{"formula": "pyrite-type PtSb2", "sg": "Pa-3", "case": "Ga substituting for Pt, 1 in 8", "xc": "PBE", "density of states within about 0.4 eV of the Fermi level [states/eV per atom]": 0.327}
{"formula": "CdCuSe2", "sg": "R3m", "case": "Se-site Cl (ClSe) (next to 1 Cd and 3 Cu), 7.14% Cl doping", "xc": "PBEsol", "density of states within about 0.4 eV of the Fermi level [states/eV per atom]": 0.525}
{"formula": "zirconium disilicide", "sg": "Cmcm", "xc": "PBE", "density of states within about 0.4 eV of the Fermi level [states/eV per atom]": 0.252}
{"formula": "Hf2SnTe6", "sg": "P-3m1", "xc": "optB88-vdW", "density of states within about 0.4 eV of the Fermi level [states/eV per atom]": 0.323}
{"formula": "Ru2Pt", "sg": "R32", "case": "neutral Ru-on-Pt antisite, 24-atom cell", "xc": "PBE", "density of states within about 0.4 eV of the Fermi level [states/eV per atom]": 1.081}
{"formula": "TiNb2TaSi4", "sg": "Pmm2", "xc": "PBEsol", "density of states within about 0.4 eV of the Fermi level [states/eV per atom]": 0.500}
{"formula": "zinc-blende indium monobismuthide", "xc": "PBEsol", "density of states within about 0.4 eV of the Fermi level [states/eV per atom]": 0.120}
{"formula": "Hf3W3C5", "sg": "Cm", "case": "neutral W vacancy (VW) (site 2 of 2), 33-atom simulation cell", "xc": "r2SCAN", "density of states within about 0.4 eV of the Fermi level [states/eV per atom]": 0.299}
{"formula": "CaCuO2", "sg": "P4/mmm", "xc": "PBE", "density of states within about 0.4 eV of the Fermi level [states/eV per atom]": 0.183}
{"formula": "Sn2Si3C2Ge3", "sg": "Cm", "case": "Sn-site Ga (GaSn) (3-fold site), 1 out of 6", "xc": "RPBE", "density of states within about 0.4 eV of the Fermi level [states/eV per atom]": 0.135}
{"formula": "SrTl", "sg": "P4/mmm", "case": "Sr-site K (KSr), +2.4% (001) epitaxial strain, dopant fraction 1/16", "xc": "PBE", "density of states within about 0.4 eV of the Fermi level [states/eV per atom]": 0.575}
{"formula": "trisilver arsenate", "sg": "P-43n", "xc": "PBEsol", "remark": "doubtful", "density of states within about 0.4 eV of the Fermi level [states/eV per atom]": 0.096}